Computed values

C4H4Li2O6 in P21/c
functional: r2SCAN+rVV10
elastic constant C$_{44}$: 26.3 GPa
elastic constant C$_{55}$: 28.8 GPa
elastic constant C$_{66}$: 18.5 GPa
elastic constant C$_{15}$: 17.0 GPa
elastic constant C$_{25}$: -0.7 GPa
elastic constant C$_{35}$: 8.9 GPa

Ag1 Ga12 Zn3 in C2/m, monoclinic
functional: r2SCAN
real dielectric function ε$_1$(633 nm): -42
Im(ε) at 633 nm: 23

Al14 Co3 Y2 in P6$_3$/mmc, hexagonal
functional: r2SCAN
remark: metallic, and in good metals electrons carry most of the heat
Pugh ratio (K/G): 1.45
v$_l$: 7.40 km/s
shear wave velocity: 4.44 km/s
average acoustic velocity: 4.91 km/s
Debye temperature T$_D$: 586 K
minimum lattice thermal conductivity: 1.5 W m⁻¹ K⁻¹

Ca2 Pd3 Pt6 Sr1 in R$\bar{3}$m, rhombohedral
functional: r2SCAN
plasma frequency ω$_p$: 3.57 eV
r.m.s. Fermi speed: 4.08 ×10⁵ m/s
ρ$_0$ × λ: 17.6 ×10⁻¹⁶ Ω m²
smallest principal plasma frequency: 1.83 eV
highest plasma frequency ω$_p$ in any direction: 4.18 eV
resistivity scaling figure of merit ρλ for the best axis: 13.1 ×10⁻¹⁶ Ω m²